Simulation summary

With PBEsol, we obtain for tetragonal KBiSe2 (P4/mbm) (cell parameters taken from KAuSe2) an average DOS within approximately ±0.2 eV of the Fermi level of 0.623 states/eV per atom, an elastic stiffness c11 of 45.90 GPa, an elastic stiffness c12 of -0.35 GPa, an elastic stiffness c13 of 3.26 GPa, an elastic stiffness c33 of 55.60 GPa and an elastic stiffness c44 of -7.16 GPa. Calculations on Co3Ni (P-6m2) (+1% biaxial strain in the (0001) plane, other dimensions held) with PBEsol yield an average DOS within approximately ±0.2 eV of the Fermi level of 0.981 states/eV per atom, a Fermi-surface average of vF of 3.005 10⁵ m/s, a near-EF spin polarization of -67.79 % and a largest on-site spin moment of 1.703 μB. When unstrained Pd3Co (phase not stated) is measured, the ordered moment is 2 μB (for Co, neutron diffraction). Calculations on hexagonal Pd3Co (P63/mmc) (under biaxial strain of +0.75% in the (0001) plane) with LDA yield an average DOS within approximately ±0.2 eV of the Fermi level of 1.447 states/eV per atom, a near-EF spin polarization of -74.01 % and a largest on-site spin moment of 2.110 μB. With PBEsol, we obtain for ZrFe5B2 (Immm) an average DOS within approximately ±0.2 eV of the Fermi level of 0.677 states/eV per atom, a near-EF spin polarization of -25.61 % and a largest on-site spin moment of 1.854 μB. Calculations on SrCaPd2Cd4Si2 (C2) with r²SCAN+SOC yield an average DOS within approximately ±0.2 eV of the Fermi level of 0.473 states/eV per atom. Calculations on trigonal Cu2Ag7 (P-31m) (pressurized to 6 GPa) with optB86b-vdW yield an average DOS within approximately ±0.2 eV of the Fermi level of 0.235 states/eV per atom. Calculations on Ti2Ta5 (R-3m) (on the lattice of Ti2Mo5) with LDA yield an average DOS within approximately ±0.2 eV of the Fermi level of 1.497 states/eV per atom. Calculations on orthorhombic MgTiAg4 (Cmmm) (+1.5% uniaxial deformation along [100], cell otherwise fixed) with r²SCAN yield an average DOS within approximately ±0.2 eV of the Fermi level of 0.458 states/eV per atom, an energy relative to the unstrained structure of 2.419 meV per atom and a uniaxial stress (+ tensile, − compressive) of 2.833 GPa. With BLYP, we obtain for monoclinic MoTa2Se4 (C2/m) an average DOS within approximately ±0.2 eV of the Fermi level of 0.550 states/eV per atom. Calculations on D022 NbPd3 (I4/mmm) (-1.2% biaxial strain in the (001) plane) with SCAN yield an average DOS within approximately ±0.2 eV of the Fermi level of 0.426 states/eV per atom, a Fermi-surface average of vF of 4.895 10⁵ m/s, an energy relative to the unstrained structure of 4.566 meV per atom and a half-trace of the in-plane stress tensor (compression negative) of -4.085 GPa. Calculations on orthorhombic ScHfAu4Si2 (Amm2) with r²SCAN yield an average DOS within approximately ±0.2 eV of the Fermi level of 0.266 states/eV per atom, an isotropic shear modulus μ (Hill approximation) of 45.47 GPa, an aggregate Young's modulus Y (VRH) of 123.8 GPa, a polycrystalline Poisson's ratio ν (Hill average) of 0.361, a longitudinal sound speed in the polycrystalline material of 4.061 km/s and a transverse wave speed cT in a polycrystalline solid of 1.891 km/s. With HSE06, we obtain for monoclinic La3Au2Sn4 (C2/m) an average DOS within approximately ±0.2 eV of the Fermi level of 0.413 states/eV per atom. With PBEsol, we obtain for monoclinic ZrV2Te4 (C2/m) (remark: not the ground state) an average DOS within approximately ±0.2 eV of the Fermi level of 0.756 states/eV per atom, a near-EF spin polarization of 55.66 % and a largest on-site spin moment of 1.870 μB. With BEEF-vdW, we obtain for Sr4PdCu3 (Pmm2) an average DOS within approximately ±0.2 eV of the Fermi level of 0.502 states/eV per atom. With vdW-DF3-opt1, we obtain for tetragonal Sr2Rh2GeSi (P4mm) (-3% equibiaxial strain in (001), other strain components zero) (remark: doubtful: it relaxed to a cell whose proportions differ from the given one's by over 8%) an average DOS within approximately ±0.2 eV of the Fermi level of 0.548 states/eV per atom, an energy relative to the unstrained structure of 24.56 meV per atom and a half-trace of the in-plane stress tensor (compression negative) of -5.960 GPa. With EV93, we obtain for monoclinic Eu2Pt6Si (C2/m) an average DOS within approximately ±0.2 eV of the Fermi level of 2.054 states/eV per atom, a near-EF spin polarization of 83.41 % and a largest on-site spin moment of 6.387 μB. With PBEsol, we obtain for FePd4Ni4 (I4/mmm) (-1.5% biaxial strain in the (110) plane) an average DOS within approximately ±0.2 eV of the Fermi level of 1.023 states/eV per atom, a near-EF spin polarization of -67.20 %, a largest on-site spin moment of 3.070 μB, an energy relative to the unstrained structure of 4.500 meV per atom and a half-trace of the in-plane stress tensor (compression negative) of -3.931 GPa. Calculations on Ir2Si (P-62m) with MS-B86bl yield an average DOS within approximately ±0.2 eV of the Fermi level of 0.881 states/eV per atom. With LDA, we obtain for tetragonal Y4Ag3Zn (P4/mmm) an average DOS within approximately ±0.2 eV of the Fermi level of 0.735 states/eV per atom. With HSE06, we obtain for Zr2CoNiSi2 (C2/m) an average DOS within approximately ±0.2 eV of the Fermi level of 0.367 states/eV per atom, an isotropic shear modulus μ (Hill approximation) of 115.5 GPa, an aggregate Young's modulus Y (VRH) of 286.2 GPa, a polycrystalline Poisson's ratio ν (Hill average) of 0.239, a longitudinal sound speed in the polycrystalline material of 7.059 km/s and a transverse wave speed cT in a polycrystalline solid of 4.135 km/s. Calculations on 1T-titanium diselenide (P-3m1) with r²SCAN+rVV10 yield an average DOS within approximately ±0.2 eV of the Fermi level of 0.229 states/eV per atom and a Fermi-surface average of vF of 3.235 10⁵ m/s. Calculations on orthorhombic Ta3Rh5 (Cmmm) (under biaxial strain of -1.2% in the (010) plane) with PBEsol yield an average DOS within approximately ±0.2 eV of the Fermi level of 0.825 states/eV per atom, an energy relative to the unstrained structure of 5.604 meV per atom and a half-trace of the in-plane stress tensor (compression negative) of -4.950 GPa. Calculations on Ti3Sn (Cmcm) (-3% biaxial strain in the (001) plane) with LDA yield an average DOS within approximately ±0.2 eV of the Fermi level of 0.967 states/eV per atom. Calculations on trigonal Zn2Al2Te5 (P-3m1) with r²SCAN+D3(BJ) yield an average DOS within approximately ±0.2 eV of the Fermi level of 0.124 states/eV per atom. With r²SCAN, we obtain for L12 Pt3Al an average DOS within approximately ±0.2 eV of the Fermi level of 0.652 states/eV per atom and a Fermi-surface average of vF of 3.997 10⁵ m/s. Calculations on monoclinic NbRh2Al5 (Cm) with HSE06 yield an average DOS within approximately ±0.2 eV of the Fermi level of 0.235 states/eV per atom. With PBEsol, we obtain for tetragonal TiAg3 (P4/nmm) an average DOS within approximately ±0.2 eV of the Fermi level of 0.345 states/eV per atom. With vdW-DF3-opt1, we obtain for tetragonal Y5Cu4Ga (P4/mmm) an average DOS within approximately ±0.2 eV of the Fermi level of 0.632 states/eV per atom. Calculations on cubic Ca2Au6In (Fm-3m) with LDA yield an average DOS within approximately ±0.2 eV of the Fermi level of 0.267 states/eV per atom. With HSE12, we obtain for hexagonal Lu2AsTe (P63/mmc) (cell parameters taken from Sc2AsTe) an average DOS within approximately ±0.2 eV of the Fermi level of 0.309 states/eV per atom. Calculations on orthorhombic NiRhCu3 (Imm2) (cell parameters taken from CoNiCu3) with r²SCAN+rVV10 yield an average DOS within approximately ±0.2 eV of the Fermi level of 0.862 states/eV per atom. Calculations on tetragonal TiAu4 (I4/m) (+2% equibiaxial strain in (001), other strain components zero) with r²SCAN+rVV10+SOC (remark: doubtful: the average over energy may be far from the value at the Fermi level itself, and can even change the other way) yield an average DOS within approximately ±0.2 eV of the Fermi level of 0.601 states/eV per atom.